{"compound": "MgHgZn6SeSTe6", "space_group": "Cm", "method": "r²SCAN", "direction-averaged hole mass mh (harmonic mean) [m₀]": 0.252, "alloy formation enthalpy from the Cm parent compounds Mg2Zn6SeSTe6 and Hg2Zn6SeSTe6 [meV/atom]": -2.511}
{"compound": "Sb2SnSe5", "space_group": "P1, No. 1", "method": "r2SCAN+D3(BJ)", "remark": "doubtful", "direction-averaged hole mass mh (harmonic mean) [m₀]": 1.110}
{"compound": "AuLaS2", "space_group": "C2/m, No. 12", "method": "mTASK", "remark": "doubtful", "direction-averaged hole mass mh (harmonic mean) [m₀]": 0.749}
{"compound": "Y3LaO6", "space_group": "Cm, No. 8", "method": "LDA", "direction-averaged hole mass mh (harmonic mean) [m₀]": 1.049}
{"compound": "AgLiBi2Ba2S2Se4", "space_group": "Amm2, No. 38", "method": "PBEsol", "direction-averaged hole mass mh (harmonic mean) [m₀]": 0.362, "alloy formation enthalpy from the Cmcm parent compounds BaBiLiSSe2 and BaBiAgSSe2 [meV/atom]": -1.211}
{"compound": "LaZrSbO6", "space_group": "P312", "method": "PBEsol", "remark": "doubtful", "direction-averaged hole mass mh (harmonic mean) [m₀]": 2.129}
{"compound": "SnZrBr6", "space_group": "R-3", "method": "HISS", "remark": "doubtful", "direction-averaged hole mass mh (harmonic mean) [m₀]": 1.309}
{"compound": "Cs2HfBrCl4I", "space_group": "I4mm", "method": "LDA", "direction-averaged hole mass mh (harmonic mean) [m₀]": 1.009}
{"compound": "Be2SeTe", "space_group": "I-42d", "method": "GLLB-SC", "direction-averaged hole mass mh (harmonic mean) [m₀]": 0.453}
{"compound": "SrLa2SnO6", "space_group": "P21/c", "method": "r²SCAN", "remark": "doubtful", "direction-averaged hole mass mh (harmonic mean) [m₀]": 1.884}
{"compound": "AlGaBaSe4", "space_group": "P4/nbm, No. 125", "method": "r²SCAN", "remark": "doubtful", "direction-averaged hole mass mh (harmonic mean) [m₀]": 0.656}
{"compound": "TlNa4I5", "space_group": "Immm, No. 71", "method": "MS-B86bl", "direction-averaged hole mass mh (harmonic mean) [m₀]": 0.663}
{"compound": "NbSe2Br2", "space_group": "C2/m, No. 12", "method": "LDA", "direction-averaged hole mass mh (harmonic mean) [m₀]": 1.644}
{"compound": "PtSnS", "space_group": "Pca21", "method": "r2SCAN+SOC", "remark": "doubtful", "direction-averaged hole mass mh (harmonic mean) [m₀]": 0.507}
{"compound": "ordered AuBr0.5I0.5", "space_group": "P4_2cm, No. 101", "system": "2D slab, number of layers: 1", "method": "rVV10", "direction-averaged hole mass mh (harmonic mean) [m₀]": 0.456}
{"compound": "Mo2S3Te", "space_group": "C2/m", "method": "r2SCAN+D3(BJ)", "direction-averaged hole mass mh (harmonic mean) [m₀]": 0.985}
{"compound": "Zr2HfBa2O8", "space_group": "C2/m, No. 12", "method": "OFR2", "remark": "doubtful", "direction-averaged hole mass mh (harmonic mean) [m₀]": 2.657}
{"compound": "SrCa4MgO6", "space_group": "C2/m", "method": "PBEsol", "direction-averaged hole mass mh (harmonic mean) [m₀]": 0.832, "alloy formation enthalpy from the C2/m parent compounds SrCa5O6 and SrMg5O6 [meV/atom]": 33.20}
{"compound": "LaH2I", "space_group": "P-3m1, No. 164", "system": "2D slab, 2 monolayers", "method": "MS-PBEl", "direction-averaged hole mass mh (harmonic mean) [m₀]": 2.623}
{"compound": "AgNCO", "space_group": "P2_1/m, No. 11", "method": "rVV10", "direction-averaged hole mass mh (harmonic mean) [m₀]": 1.622}
{"compound": "Ti2Pd2AlSb", "space_group": "I-42d", "method": "r²SCAN", "remark": "doubtful", "direction-averaged hole mass mh (harmonic mean) [m₀]": 1.157}
{"compound": "PdCaO3", "space_group": "Cmcm, No. 63", "method": "MS2", "direction-averaged hole mass mh (harmonic mean) [m₀]": 2.202}
{"compound": "Mn2NiPtS4O16", "space_group": "C2/m", "method": "HSE06", "remark": "doubtful", "direction-averaged hole mass mh (harmonic mean) [m₀]": 7.843}
{"compound": "Sc4SeS3Te2", "space_group": "Cm", "method": "r2SCAN+rVV10", "direction-averaged hole mass mh (harmonic mean) [m₀]": 0.510, "alloy formation enthalpy from the R3m parent compounds Sc2Se2Te and Sc2S2Te [meV/atom]": 4.956}
{"compound": "Al6PAs5", "space_group": "Cm, No. 8", "method": "PBEsol", "direction-averaged hole mass mh (harmonic mean) [m₀]": 0.250, "isotropic shear modulus μ (Hill approximation) [GPa]": 40.25, "Young's modulus E in the Hill approximation [GPa]": 102.4, "Poisson's ratio (Voigt–Reuss–Hill average)": 0.272, "HV (empirical estimate) [GPa]": 6.078}
{"compound": "LiSbO2", "space_group": "P4/nmm, No. 129", "method": "r²SCAN", "direction-averaged hole mass mh (harmonic mean) [m₀]": 0.566}
{"compound": "PtK2Te2", "space_group": "Immm, No. 71", "method": "MS-PBEl", "direction-averaged hole mass mh (harmonic mean) [m₀]": 1.466}
{"compound": "CoI3", "space_group": "R-3, No. 148", "system": "2D slab, number of layers: 1", "method": "TM", "direction-averaged hole mass mh (harmonic mean) [m₀]": 0.847}
{"compound": "BaSrW2O8", "space_group": "I-4m2", "method": "PBEsol", "remark": "doubtful", "direction-averaged hole mass mh (harmonic mean) [m₀]": 2.405}
{"compound": "ordered AlP0.2Sb0.4As0.4", "space_group": "Cm, No. 8", "method": "SCAN", "direction-averaged hole mass mh (harmonic mean) [m₀]": 0.322}
{"compound": "InGa5NP4As", "space_group": "R3", "method": "HSE06", "direction-averaged hole mass mh (harmonic mean) [m₀]": 0.267, "alloy formation enthalpy from the R3 parent compounds In6NP4As and Ga6NP4As [meV/atom]": 2.814}
{"compound": "ordered WTe1.5S0.5", "space_group": "Cm, No. 8", "method": "HSE06", "direction-averaged hole mass mh (harmonic mean) [m₀]": 1.203}